| formula | method | remark | D(0 K) [eV] |
|---|---|---|---|
| gas-phase dissociation GaH2(OiPr)⁺ → GaH(OiPr) + H⁺ | ωB97M-V//ωB97X-D3(BJ) | not checked against measurements | 7.74 |